First-principles data

SrCu2P [I-4m2, tetragonal] by DFT (PBEsol) → volume 19.1 Å³/atom
Y6C3Se2S [C2/m, monoclinic] by SevenNet-l3i5 (machine-learned potential) → volume 19.9 Å³/atom
CdPb3S3Se [R3m, rhombohedral] by DFT (PBEsol) → volume 24.7 Å³/atom
Cs2TeF4Br2 [I4/mmm] by DFT (PBEsol) → volume 31.0 Å³/atom